{"formula": "ordered RbBr0.5I0.5", "sg": "R-3m", "xc": "DFT (r2SCAN)", "remark": "without LO-TO splitting", "highest zone-center phonon [cm-1]": 89}
{"formula": "Co2ZnSn intermetallic", "sg": "Fm-3m", "xc": "hybrid DFT (HSE06)", "remark": "doubtful; without LO-TO splitting", "highest zone-center phonon [cm-1]": 178}
{"formula": "TaSi3C4", "sg": "R3m", "xc": "PET-OMAD-S (machine-learned potential)", "remark": "without LO-TO splitting", "highest zone-center phonon [cm-1]": 832}
{"formula": "MgTiCuZn", "sg": "F-43m", "case": "+3% biaxial strain in the (110) plane", "xc": "DFT-PBEsol", "remark": "without LO-TO splitting", "highest zone-center phonon [cm-1]": 291}
{"formula": "antiperovskite Ca3SnO", "sg": "Pm-3m", "case": "+1.5% biaxial strain in the (110) plane", "xc": "DFT (LDA)", "remark": "without LO-TO splitting", "highest zone-center phonon [cm-1]": 318}
{"formula": "L12 Pt3Ag", "sg": "Pm-3m", "xc": "DFT-PBEsol", "remark": "without LO-TO splitting", "highest zone-center phonon [cm-1]": 205}
{"formula": "ordered CdS0.2Se0.2Te0.6", "sg": "R3m", "xc": "DFT-PBEsol", "remark": "without LO-TO splitting", "highest zone-center phonon [cm-1]": 268}
{"formula": "Zr3TiV4Ge4", "sg": "I4mm", "xc": "PET-MAD-S 1.6 (machine-learned potential)", "remark": "without LO-TO splitting", "highest zone-center phonon [cm-1]": 296}
{"formula": "Hf4PtS6Se4", "sg": "P3m1", "xc": "PET-MAD-S 1.6+D3(BJ) (machine-learned potential)", "remark": "without LO-TO splitting", "highest zone-center phonon [cm-1]": 323}
{"formula": "Ti3AuAl2 intermetallic", "sg": "P4/mmm", "xc": "DFT-PBEsol", "remark": "without LO-TO splitting", "highest zone-center phonon [cm-1]": 321}
{"formula": "yttrium scandium oxide (Y3ScO6)", "sg": "R-3", "xc": "DFT (r2SCAN)", "remark": "without LO-TO splitting", "highest zone-center phonon [cm-1]": 636}
{"formula": "GaSb3N3As", "sg": "P3m1", "xc": "HSE12s", "remark": "doubtful: this method may have relaxed the cell to another structure than the given one; without LO-TO splitting", "highest zone-center phonon [cm-1]": 652}
{"formula": "yttrium copper telluride (Y2Cu2Te)", "sg": "P-6m2", "xc": "hybrid DFT (HSE06)", "remark": "without LO-TO splitting", "highest zone-center phonon [cm-1]": 225}
{"formula": "Ni5Al3 intermetallic", "sg": "Im-3m", "xc": "hybrid DFT (HSE06)", "remark": "without LO-TO splitting", "highest zone-center phonon [cm-1]": 368}
{"formula": "CaGeTe2", "sg": "R-3m", "xc": "DFT (r2SCAN)", "remark": "without LO-TO splitting", "highest zone-center phonon [cm-1]": 194}
{"formula": "TaNbAu2", "sg": "P4/mmm", "xc": "DFT (LDA)", "remark": "without LO-TO splitting", "highest zone-center phonon [cm-1]": 204}